Calculated properties

According to RPBE, V$_\text{Ir}^{0}$ in SrIrO$_3$ (space group Cmcm, No. 63) (30-atom supercell, elemental reference states) (remark: doubtful: it includes the strain energy of another functional's geometry) has an E$_{form}$ of 1.9 eV. According to SevenNet-l3i5 (machine-learned potential), Au$_\text{Mg}^{0}$ in B2 MgAu (32-site supercell, μ_Mg at the Mg-rich limit) has an E$_{form}$ of 2.1 eV.